Calculated properties

formula; system; method; remark; thermochemical threshold at 0 K [eV]
the gas-phase dissociative ionization e⁻ + InMeF(dmp) → InMe(dmp) + F⁺ + 2 e⁻; dmp: 3-dimethylaminopropyl; B2GP-PLYP-D3(BJ)//ωB97X-D3(BJ); not checked against measurements; 22.82
gas-phase ion-pair formation e⁻ + SbH2(NMe2) → SbH(NMe2)⁺ + H⁻ + e⁻; -; B2GP-PLYP-D3(BJ)//ωB97X-D3(BJ); not checked against measurements; 8.68
the gas-phase dissociative electron attachment e⁻ + Fe(OH)2 → Fe(OH) + OH⁻; -; PBE0-D3(BJ)//ωB97X-D3(BJ); "not checked against measurements; a ground state's spin is unsure"; 2.87
the gas-phase dissociative electron attachment e⁻ + SiH2(NEt2) → SiH(NEt2) + H⁻; -; B2GP-PLYP-D3(BJ)//ωB97X-D3(BJ); not checked against measurements; 1.61
the gas-phase ion-pair formation e⁻ + SiFClI2 → SiFI2⁺ + Cl⁻ + e⁻; -; B2GP-PLYP-D3(BJ)//ωB97X-D3(BJ); not checked against measurements; 8.46
AlF3⁺ + C2H4 + 2e⁻ channel in electron ionization of gas-phase AlF3(C2H4); -; r2SCAN-D4//ωB97X-D3(BJ); not checked against measurements; 14.52
formation of the AlF2⁺/NH2⁻ ion pair in electron collisions with free AlF2(NH2) molecules; -; ωB97M-V//ωB97X-D3(BJ); not checked against measurements; 12.57
the gas-phase dissociative ionization e⁻ + Ni(CO)3(PF3) → Ni(CO)3⁺ + PF3 + 2 e⁻; -; ωB97M-V//ωB97X-D3(BJ); "not checked against measurements; far from the other functionals; the double hybrid and the other functionals disagree"; 8.64